- all-amorphous SiO2-on-InGaZnO4 stack, added Sn atom (bonded to 4 O at 1.92 to 1.98 Å; 2.4 Å into the amorphous InGaZnO4 from the interface) at Sn on Ga's site with added H (charge +2; 3.1 Å into the amorphous InGaZnO4 from the interface) in a stack: PBEsol ΔSCF on HSE06 geometries (remark: atoms' shifts narrowly missed their lab check; one small model of the interface) Sn 3d5/2 core-level binding energy referenced to the a-InGaZnO4 VBM (calibrated against one experimental line) 485.81 eV
- α-quartz SiO2, O self-interstitial (O_i), charge -1, spin 1/2, about C1 symmetry, nucleus: Si with 5 O at 1.65 to 1.82 Å, 1.82 Å from the atom with the most spin: r2SCAN on HSE06 geometries (remark: the isotropic part lacks core polarization) isotropic ²⁹Si hyperfine parameter A_iso 47.0 MHz, anisotropic HF interaction constant b for ²⁹Si (defined by A∥ = a + 2b) -1.92 MHz
- bare C54-phase TiSi2(001), N atom (in C12H29N3Ta; bonded to C and Ta) of reacted Ta(NtBu)(NEt2)3 (split into C12H29N3Ta (on Si and Ti) and C4H10N (on Si and Ti)), adsorbed at an areal density of 0.64/nm²: r2SCAN ΔSCF on r2SCAN+rVV10 geometries (remark: not checked against measurements; the thin slab distorts; the surface is metastable, as it has a lower form; other products may be lower) core-level N 1s binding-energy shift (relative to N bonded to C and Ta in gaseous Ta(NtBu)(NEt2)3, after adding the adsorbate-free surface's work function) -1.25 eV, initial-state part of the N 1s shift (relative to N bonded to C and Ta in gaseous Ta(NtBu)(NEt2)3, after adding the adsorbate-free surface's work function) 0.72 eV, final-state (screening) part of the N 1s shift (relative to N bonded to C and Ta in gaseous Ta(NtBu)(NEt2)3, after adding the adsorbate-free surface's work function) -1.97 eV
- Cl loss from SiCl3OH* to give SiCl2OH* and Cl* on the Si-terminated (10-11) facet of hexagonal-phase MoSi2: rev-vdW-DF2 (remark: this method missed its lab check) energy barrier for the surface reaction from the adsorbed initial state 0.94 eV, saddle-point energy with respect to the gaseous reactant 0.38 eV
- reduced-density amorphous InGaZnO4 (ρ = 5.53 g cm⁻³), O atom (bonded to 4 In at 2.11 to 2.56 Å), defect-free, melt-quenched sample 5: LAK on r2SCAN geometries (remark: such values missed their lab check; a learned potential made the glass) C_Q(¹⁷O) 2.01 MHz
- Si(111), with one H on each top Si atom, after adsorbing 0.9 HCl per nm², 1.15 nm² cell: r2SCAN+rVV10 (remark: a rebuilt layer, which a real surface needn't reach; this method missed its lab check on level shifts) change in vacuum level on surface modification, aligned to the potential in the slab interior 0.32 eV
- amorphous Ga-Zn oxide (Ga:Zn = 1:1), O atom (neighbours Ga at 1.81 Å (which has 4 O), Zn at 1.99 Å (4 O), Zn at 2.01 Å (3 O); 2.86 Å from the defect) at an O vacancy holding one H (charge 0; as H on metal; the missing O was bonded to 1 Ga and 3 Zn; nearest metals Ga at 1.9 Å, Zn at 2.4 Å, Zn at 2.6 Å, Ga at 2.8 Å and Zn at 2.9 Å): HSE06 on r2SCAN geometries (remark: not checked against measurements; a learned potential made the glass; this form is never the stable one in HSE06) ¹⁷O isotropic hyperfine coupling constant -42.9 MHz, ¹⁷O hyperfine tensor eigenvalue closest to zero -30.2 MHz, ¹⁷O hyperfine coupling Ayy (intermediate-magnitude principal value) -30.4 MHz, ¹⁷O hyperfine principal value (largest in magnitude) -68.2 MHz
- amorphous In-Ga mixed oxide with a molar In-to-Ga ratio of 3:1, In atom (neighbours O at 2.04, 2.14, 2.22 and 2.23 Å; nearest metal Ga at 3.17 Å; 1.97 Å from the defect) with the most spin in its sphere at an O vacancy (charge +1; the missing O was bonded to 4 In; nearest metals In at 2.0 Å, In at 2.3 Å, In at 2.6 Å, In at 3.4 Å and In at 3.9 Å): LAK on r2SCAN geometries (remark: not checked against measurements; a learned potential made the glass; it may ionize in a larger cell; the isotropic part lacks core polarization; this form is never the stable one in HSE06) isotropic hyperfine parameter a for In-115 1999 MHz, principal value of A(¹¹⁵In) with the smallest magnitude 1928 MHz, principal ¹¹⁵In hyperfine coupling constant of intermediate magnitude 1930 MHz, ¹¹⁵In A-tensor principal value (largest by absolute value) 2139 MHz
- HfN in Fm-3m, no. 225, vacancy-mediated Ti diffusion, occupying the Hf lattice site, associated with a missing Hf atom: PBEsol on r2SCAN geometries (remark: the same calculation in r2SCAN missed its lab check) extrinsic diffusion activation energy (fixed vacancy concentration) 4.30 eV
- substrate-free HfO2 film with a thickness of 8 cation layers, cut parallel to the (011) plane of the polar Pca21 crystal, c as polar axis, positive polar surface functionalized with NH2⁻ and negative one with H⁺, areal density 1 per 37 Å² each: one-shot HSE06 on r2SCAN+rVV10 orbitals and geometries (remark: not checked against measurements) surface energy σ (mean of both faces, relative to the crystal and free NH3 at 0 K) 1.3 J m-2, ΔE vs. bulk m-phase (P21/c) and free NH3 at 0 K 439.4 meV per cation, energy of the parent bulk crystal relative to the bulk monoclinic (P21/c) phase 71.9 meV per cation
- the aqueous equilibrium [WO2(C2H4NO2)(OH)(H2O)] ⇌ [WO2(C2H4NO2)(OH)2]⁻ + H⁺, ligand, in any protonation state: glycinate: DLPNO-CCSD(T)/CBS//B3LYP-D4 plus ωB97M-V/SMD solvation with no outer waters and a literature proton hydration energy (remark: the same calculation in ωB97M-V/SMD missed its lab check; the method's mean absolute error on like measurements is 4.4 log units) pKa (25 °C) 3.7
- bare Pt(111), reaction MoCl5 → MoCl4* + Cl* at a full inhibitor layer of acetylacetone (enol) (bound by Hacac → C5H7O2* + ½ H2; 2.4 per nm²), 1.67 nm² cell, gas at 10 Pa: transition-state theory on r2SCAN+rVV10 (remark: not checked against measurements; a higher saddle may lie on the way; a surface atom is drawn up, over an unknown barrier; an unconfirmed saddle; the inhibitors move aside, over an unknown barrier; the product can fall back, so it assumes a further step that takes 1 s; with estimated vibrations) lg(r_net / s⁻¹) per site, competing pathways excluded, T = 250 °C -16.1, lg(r_net / s⁻¹) per site, competing pathways excluded, T = 400 °C -15.5, lg(r_net / s⁻¹) per site, competing pathways excluded, T = 550 °C -15.2
- gas-phase electron–GeH3F collision process yielding the GeH2F⁺ fragment ion, a neutral H atom and 2 free electrons: PBE0-D3(BJ)//ωB97X-D3(BJ) (remark: not checked against measurements) thermodynamic threshold energy at 0 K 11.73 eV
- pair of neutral Na and Ti atoms in vacuum, lowest electronic state found, classical scattering, repulsive part of the potential, vs. center-of-mass energy: scalar-relativistic ωB97M-V (remark: not checked against measurements) diffusion cross-section Q⁽¹⁾ at E = 100 eV 2.89 Å², diffusion cross-section Q⁽¹⁾ at E = 300 eV 1.49 Å², diffusion cross-section Q⁽¹⁾ at E = 1000 eV 0.690 Å², diffusion cross-section Q⁽¹⁾ at E = 3000 eV 0.299 Å²
- anatase TiO2 in I41/amd, F on O's site next to N on O's site, charge 0: DFT-r2SCAN net atomic charge from Bader analysis for one Ti atom 1.5 Å from the center of the defect 2.25 e, net atomic charge from Bader analysis for one Ti atom 1.6 Å from the center of the defect 2.26 e, avg. Bader charge (2 O sites, 2.6 Å from defect center) -1.17 e, avg. Bader charge (2 O sites, 2.7 Å from defect center) -1.16 e, net atomic charge from Bader analysis for one O atom 2.9 Å from the center of the defect -1.17 e, net atomic charge from Bader analysis for one O atom 3.0 Å from the center of the defect -1.15 e
- RuF adsorbed on Ru(0001) precovered with 15.7 Si per nm², 1.02 nm² cell: RPBE//rev-vdW-DF2 (remark: the same calculation in rev-vdW-DF2 missed its lab check on clean surfaces; the layer is metastable) formation energy relative to Ru(s), HF(g) and H2(g) -0.67 eV, ΔE_ads relative to the clean surface (positive = weaker adsorption) -0.94 eV